DFT results

Calculations on a C_{N} center in tetragonal Ca₂PtAuN in P4/mmm, #123 (1 out of 8) with DFT (r2SCAN) yield a substitution energy of 0.70 eV.

Calculations on a neutral V_{Al} center (next to 9 Al, 2 La and 1 Rh) in triclinic LaRhAl₁₁ in P1̄, #2 (26-atom cell, μ_i = μ_i(pure element)) with MS1 (remark: doubtful: it includes the strain energy of another functional's geometry) yield a formation enthalpy of 0.65 eV.

Calculations on a N_{O} center (3-fold site) in rhombohedral SrMgS₂O₈ in R3̄, #148 (1 out of 24) with DFT (r2SCAN) yield a substitution energy of 4.88 eV.

With DFT (PBEsol), we obtain for V substituting for Al in zinc-blende AlP in F-43m (1 in 27) a net magnetic moment of the simulation cell (spin only) of 2 μB and a largest on-site spin moment of 1.647 μB.

With hybrid DFT (HSE06), we obtain for hexagonal Mo₃InS₃ in P6₃/m, #176 (remark: doubtful: the k-mesh, or the interpolation on it, may be too coarse) a computed energy of the lowest unoccupied state relative to the highest occupied state of 0.149 eV.

Calculations on SrCaCr2O8 in C2/m with hybrid DFT (HSE06) yield a computed band gap E_g of 4.22 eV.

Calculations on a neutral Mg_{Zn} center in hexagonal MgZnSSe in P6₃mc, #186 (32-atom cell, μ_i = μ_i(pure element)) with DFT (PBEsol) yield a formation enthalpy of -1.06 eV.

Calculations on a sheet of rhombohedral Zr₃TaSe₈ in R3̄m, #166 (2 monolayers) with r2SCAN+rVV10 yield a density of states within about 0.2 eV of the Fermi energy of 0.357 states/eV per atom.

With DFT (PBEsol), we obtain for a Ge_{Ga} center (next to 3 Pd, 2 Pt and 6 Ti) in hexagonal Ti₂PtPdGa₂ in P6̄m2, #187 (1 out of 12) a substitution energy of 0.08 eV.

With DFT-LDA, we obtain for a sheet of hexagonal SnSSe in P6₃mc, #186 (2 monolayers) a harmonic mean of the directional hole effective masses of 0.371 mₑ.

With r2SCAN+rVV10, we obtain for Pb2SnBr6 in R-3m a computed widest gap in the density of states around E_F of 2.278 eV and a computed energy of the lowest unoccupied state relative to the highest occupied state of 2.278 eV.

With hybrid DFT (HSE06), we obtain for the (101) surface of KTlSe2 in I4/mcm (13.2 Å film) a computed band gap E_g of 2.11 eV.

Calculations on RbNiC2N2Br in I4/mmm with PBEsol+SOC yield a largest on-site spin moment of 1.431 μB and a maximum absolute local orbital moment of 0.101 μB.

With DFT (r2SCAN), we obtain for Y substituting for Zn (site 4 of 5) in CdZn5O6 in Pm (1 in 10) a substitution energy of -3.47 eV.

With r2SCAN+SOC, we obtain for monoclinic YSc₅S₆(010) in C2/m, #12 (film 5.5 angstroms in thickness) a work function of 2.83 eV.

With TM, we obtain for a Ru_{Fe} center in tetragonal FeSi₂ (1 out of 8) a density of states within about 0.4 eV of the Fermi energy of 0.386 states/eV per atom.

With hybrid DFT (HSE06), we obtain for LuScMn4C4 in F222 a density of states within about 0.4 eV of the Fermi energy of 0.303 states/eV per atom.

With TM, we obtain for an In_{Pd} center (site 4 of 4) in tetragonal Pd₉CuBi₂ in P4/mmm, #123 (1 out of 18) a density of states within about 0.4 eV of the Fermi energy of 0.429 states/eV per atom.

With DFT (PBEsol), we obtain for tetragonal Sr₂ZnReO₆ in I4/m, #87 a net magnetization of 0.10 μ_B/atom.

With DFT (PBEsol), we obtain for tetragonal MnCo₈ in I4/mmm, #139 a softest optical mode frequency at q = 0 (negative if unstable) of 161.3 cm⁻¹.

Calculations on the (010) surface of Sn3Ge2Si in Cm (8.6 Å film, hydrogen-capped) with DFT (PBEsol) yield a γ (relative to bulk and molecular H₂) of 0.396 J m⁻².

Calculations on monoclinic Mg₃La₂Pd₂ in C2/m, #12 with MACE-MPA-0 (machine-learned potential) yield a Hill-averaged shear modulus G_H of 21.59 GPa, a Hill-averaged Young's modulus of 57.11 GPa, a VRH Poisson's ratio of 0.322, a longitudinal sound velocity v_l (polycrystalline) of 3.859 km/s, a polycrystalline transverse sound velocity of 1.976 km/s and a Debye temperature from elastic constants of 227.9 K.

With DFT (PBEsol), we obtain for Cl substituting for Se (next to 3 Mg and 1 Zn) in MgZn5S4Se2 in P3m1 (1 in 6) a substitution energy of 0.68 eV.

Calculations on monoclinic LaGa in C2/c, #15 with hybrid DFT (HSE06) yield a density of states within about 0.4 eV of the Fermi energy of 0.706 states/eV per atom.